According to PBE, AcO(311) surface (space group Fm-3m) has a surface energy σ of 0.6 J/m^2.

According to r2SCAN, YRh2Sb(111) surface (space group Fm-3m) has a surface energy σ of 1.0 J/m^2.

According to PBE, the (001) surface of HgInAsSe (space group P-4m2) has a surface energy σ of 0.1 J/m^2.

According to r2SCAN, K7NaSc8Cl16F16(001) surface (space group Fmm2) has a surface energy σ of 0.2 J/m^2.

At the r2SCAN level, HfSb2(101) surface (space group Pnnm) shows a surface energy σ of 0.9 J/m^2.

According to r2SCAN, PrPd2H2(10-10) surface (space group P6/mmm) has a surface energy σ of 1.0 J/m^2.

According to r2SCAN+rVV10, the (10-12) surface of CePdP (space group P63/mmc) has a surface energy σ of 1.3 J/m^2.

According to r2SCAN+rVV10, Pd3HgH(221) surface (space group Pm-3m) has a surface energy σ of 1.6 J/m^2.